{"compound": "Cs3 F3 O3 Te1", "space_group": "R3", "method": "PBEsol", "electron effective mass [electron masses]": 0.66}
{"compound": "Al2 Mg1 Ni1 Zn2 Zr3", "space_group": "Amm2", "method": "r2SCAN", "density [g/cm³]": 5.784, "mean distance to the nearest neighbour [Å]": 2.608, "lattice constant a [Å]": 4.058, "lattice constant b [Å]": 11.43, "lattice constant c [Å]": 6.701, "mean distance from the Zn site to its 9 nearest neighbours [Å]": 2.771}
{"compound": "Al1 Ga1 In6 Sb8", "space_group": "R3m", "method": "PBEsol", "remark": "without LO-TO splitting", "highest zone-center phonon [cm⁻¹]": 305}
{"compound": "ordered Mg₀.₄Cd₀.₆S", "space_group": "I4̄m2", "method": "PBEsol", "volume [Å³ per atom]": 23.8}